{"compound": "the gas-phase dissociative ionization e⁻ + Sn(OtBu) → Sn + OtBu⁺ (rearranged) + 2 e⁻", "method": "r2SCAN-D4//ωB97X-D3(BJ)", "remark": "not checked against measurements; an atom's spin-orbit lowering may be too small", "reaction threshold energy from thermochemistry at 0 K [eV]": 9.10}
{"compound": "the gas-phase dissociative ionization e⁻ + CF2BrI → CF2Br⁺ + I + 2 e⁻", "method": "PBE0-D3(BJ)//ωB97X-D3(BJ)", "reaction threshold energy from thermochemistry at 0 K [eV]": 10.40}
{"compound": "gas-phase dissociative ionization e⁻ + Si(OMe)3 → Si(OMe)2⁺ + OCH3 + 2 e⁻", "method": "ωB97M-V//ωB97X-D3(BJ)", "remark": "not checked against measurements", "reaction threshold energy from thermochemistry at 0 K [eV]": 11.20}
{"compound": "electron-impact fragmentation of TaCl₂(OH) gas into the cation TaCl(OH)⁺ and the atomic anion Cl⁻", "method": "ωB97M-V//ωB97X-D3(BJ)", "remark": "not checked against measurements; a ground state's spin is unsure; spin-contaminated", "reaction threshold energy from thermochemistry at 0 K [eV]": 8.68}
{"compound": "the gas-phase dissociative ionization e⁻ + Pt(CO)2(SMe2) → Pt(CO)2 + Me2S⁺ + 2 e⁻", "method": "ωB97M-V//ωB97X-D3(BJ)", "remark": "not checked against measurements", "reaction threshold energy from thermochemistry at 0 K [eV]": 9.30}
{"compound": "the gas-phase dissociative ionization e⁻ + BiOCl → BiO + Cl⁺ + 2 e⁻", "method": "r2SCAN-D4//ωB97X-D3(BJ)", "remark": "not checked against measurements", "reaction threshold energy from thermochemistry at 0 K [eV]": 16.00}
{"compound": "the gas-phase dissociative ionization e⁻ + Ge(NH2)3 → Ge(NH2)2 + NH2⁺ + 2 e⁻", "method": "B2GP-PLYP-D3(BJ)//ωB97X-D3(BJ)", "remark": "not checked against measurements", "reaction threshold energy from thermochemistry at 0 K [eV]": 12.52}
{"compound": "gas-phase dissociative electron attachment e⁻ + MoCl4(PMe3) → MoCl3(PMe3) + Cl⁻", "method": "ωB97M-V//ωB97X-D3(BJ)", "remark": "not checked against measurements; a ground state's spin is unsure", "reaction threshold energy from thermochemistry at 0 K [eV]": -0.29}
{"compound": "the gas-phase ion-pair formation e⁻ + Mo(NMe2)4 → Mo(NMe2)3⁺ + NMe2⁻ + e⁻", "method": "B2GP-PLYP-D3(BJ)//ωB97X-D3(BJ)", "remark": "not checked against measurements; a ground state's spin is unsure", "reaction threshold energy from thermochemistry at 0 K [eV]": 8.18}
{"compound": "gas-phase electron-impact dissociative ionization e + SnH₂F₂ → SnH₂F⁺ + F + 2e", "method": "ωB97M-V//ωB97X-D3(BJ)", "remark": "not checked against measurements", "reaction threshold energy from thermochemistry at 0 K [eV]": 13.07}
{"compound": "the gas-phase dissociative ionization e⁻ + WCl(OH) → W(OH)⁺ + Cl + 2 e⁻", "method": "ωB97M-V//ωB97X-D3(BJ)", "remark": "not checked against measurements; a ground state's spin is unsure", "reaction threshold energy from thermochemistry at 0 K [eV]": 12.42}
{"compound": "gas-phase dissociative ionization e⁻ + BMe(OtBu) → BMe⁺ + OtBu + 2 e⁻", "method": "B2GP-PLYP-D3(BJ)//ωB97X-D3(BJ)", "remark": "not checked against measurements", "reaction threshold energy from thermochemistry at 0 K [eV]": 13.47}